Q: What does DFT (r2SCAN) give for Y5Mg4Al (P4/mmm, no. 123)?
A: The optical absorption per unit volume of a small spherical particle in water between 400 and 700 nm is 18 μm²/μm³ and the optical absorption per unit volume of a small spherical particle in water between 700 and 1350 nm is 5.7 μm²/μm³.

Task: estimate the r2SCAN+rVV10 result for RbAlSe2 (Fddd, no. 70).
Answer: electron DOS effective mass 0.29 m_0, effective density of states at the conduction band edge at room temperature 3.8e+18 per cm³, gap to the next-higher conduction band 0.74 eV, hole mass 1.4 m_0, valence-band density-of-states effective mass 1.7 m_0 and valence band effective density of states N_v at room temperature 5.6e+19 per cm³

Q: What does DFT (r2SCAN) give for MgTi2Co3 (P4/mmm, no. 123)?
A: The formation energy is -0.26 eV per atom.

Task: estimate the DFT (r2SCAN) result for RhPd3Ge4 (Pm, no. 6).
Answer: optical absorption per unit volume of a small spherical particle in water between 400 and 700 nm 13 μm²/μm³ and optical absorption per unit volume of a small spherical particle in water between 700 and 1350 nm 5.5 μm²/μm³

Q: What does r2SCAN+rVV10 give for In2Se3 (C2/m, no. 12)?
A: The hole effective mass m_h* at 3° to the [101] axis is 0.70 m_0, the hole mass along the b-axis is 0.77 m_0 and the hole effective mass m_h* at 3° to the [10−1] axis is 1.4 m_0.

Task: estimate the hybrid DFT (HSE06) result for C3H2N6O2 (P2_12_12_1, no. 19).
Answer: calculated minimum vertical gap between the valence and conduction bands 5.09 eV and calculated band gap including spin-orbit coupling 5.07 eV

Task: estimate the r2SCAN+rVV10 result for CuAuGa2Te4 (I-42m, no. 121).
Answer: N(E_F) including spin-orbit coupling 0.02 per eV per atom

Task: estimate the DFT (r2SCAN) result for CCTO (CaCu3Ti4O12).
Answer: EFG V_zz (Ca) 0.00 ×10²¹ V/m², EFG V_zz (Cu) -9.53 ×10²¹ V/m², (V_xx − V_yy)/V_zz at the Cu site 0.10, Cu quadrupolar coupling constant C_Q (absolute value) 50.7 MHz, highest NQR transition frequency for Cu 25.4 MHz and EFG V_zz (Ti) -0.72 ×10²¹ V/m²